DFT results

formula	symmetry	case	theory	result
orthorhombic Pd5AuBi4	Immm	pressure: 2 GPa	r2SCAN meta-GGA	lattice constant a 3.864 Å; lattice constant b 8.716 Å; lattice constant c 12.43 Å; density 12.41 g/cm³; mean distance to the nearest neighbour 2.794 Å; shortest distance from Pd to its first shell of neighbours 2.737 Å
NbCu2	I4/mmm	on the lattice of MoCu2	MACE-MPA-0 (machine-learned potential)	elastic constant C44 104.7 GPa; Poisson's ratio (Hill average) 0.380; longitudinal speed of sound in a polycrystal 5.160 km/s; transverse speed of sound in a polycrystal 2.267 km/s; elastic Debye temperature 321.5 K